DFT results

crystal  space group  method  minimum optical phonon frequency ω$_{min}$ at the Γ point (imaginary modes negative) [cm⁻¹]
Cu$_2$CdZnO$_4$  Cm, #8  PET-OMat-S (machine-learned potential)  55.08